At the HSE06 on r²SCAN geometries level, an O atom (bonded to 1 In and 2 Ga; 2.79 Å from the defect) at an O vacancy holding two H (charge +2; as one H on metal and a hydroxyl; the missing O was bonded to 2 Ga and 1 Zn; nearest metals Ga at 1.8 Å, Zn at 1.9 Å, Ga at 2.4 Å, In at 2.8 Å and Zn at 3.6 Å) in a-InGaZnO$_4$ obtained at a quenching rate of 270 K ps⁻¹ (remark: such values missed their lab check; a learned potential made the glass; includes a lasting rearrangement of the glass) shows a C_Q(¹⁷O) of -4.03 MHz.